Simulation summary

| crystal | system | method | remark | enthalpy relative to the separated reactants at 298 K [kJ/mol] |
|---|---|---|---|---|
| reactant complex of the gas-phase ligand exchange CoCp2 + AlH3 → CoHCp + AlH2Cp | doublet state | PW6B95-D3(BJ)//ωB97X-D3(BJ) | not checked against measurements | -26.8 |
| the reactant complex of the gas-phase reaction Hf(CH3O)3Cp + SiH(NH2)3 → HfH(CH3O)2Cp + Si(NH2)3(OCH3) | singlet; second reactant: a molecular model of a hydride on nitride; surface modeled: silicon nitride | r2SCAN-D4//ωB97X-D3(BJ) | not checked against measurements | -41.5 |
| intermediate in the addition RuOF4(g) + BH3(g) → RuH(BH2O)F4(g) | singlet state, old and new bonds both present | PW6B95-D3(BJ)//ωB97X-D3(BJ) | not checked against measurements; spin-contaminated | -42.1 |
| reactant complex for gas-phase abstraction from MoO2I2 by atomic hydrogen to give MoO2I and HI | doublet state | r2SCAN-D4//ωB97X-D3(BJ) | not checked against measurements | -57.2 |
| reactant complex (RC) for SiCl3(CH2CH2CH3) + HOSiH2OSiH2OH → SiCl2(CH2CH2CH3)(OSiH2OSiH2OH) + HCl in the gas phase | singlet; second reactant: a molecular model of a pair of neighbouring silanols; surface modeled: silica | PW6B95-D3(BJ)//ωB97X-D3(BJ) | not checked against measurements | -29.3 |
| reactant complex of the gas-phase protolysis Ir(acac)(cod) + N2H4 → Ir(NH2NH)(cod) + Hacac | singlet; Hacac: acetylacetone (enol), acac: acetylacetonate, cod: 1,5-cyclooctadiene | PW6B95-D3(BJ)//ωB97X-D3(BJ) | not checked against measurements | -10.7 |
| intermediate in the gas-phase ligand-exchange reaction NbI5 + BH3 → NbHI4 + BH2I | singlet state, old and new bonds both present | ωB97M-V//ωB97X-D3(BJ) | not checked against measurements | -79.3 |
| product complex (PC) for MoOF4 + HCl → MoOClF3 + HF (protolysis, gas phase) | in the singlet electronic state | ωB97M-V//ωB97X-D3(BJ) | not checked against measurements | -8.2 |
| reactant complex for gas-phase abstraction from MoO2F2 by atomic hydrogen to give MoO2F and HF | doublet state | PBE0-D3(BJ)//ωB97X-D3(BJ) | not checked against measurements | -0.8 |
| intermediate in the addition MoO2Br2(g) + BH3(g) → MoH(O)(BH2O)Br2(g) | singlet state, old and new bonds both present | PBE0-D3(BJ)//ωB97X-D3(BJ) | not checked against measurements | -95.8 |
| reactant complex of the gas-phase ligand exchange RuCp2 + AlCl3 → RuCpCl + AlCpCl2 | in the singlet electronic state | PW6B95-D3(BJ)//ωB97X-D3(BJ) | not checked against measurements | -64.1 |
| reactant complex of the gas-phase protolysis Nb((CH3)3CN)(N(CH3)2)3 + HCOOH → Nb((CH3)3CN)(N(CH3)2)2(HCOO) + HN(CH3)2 | in the singlet electronic state | ωB97M-V//ωB97X-D3(BJ) | not checked against measurements | -46.2 |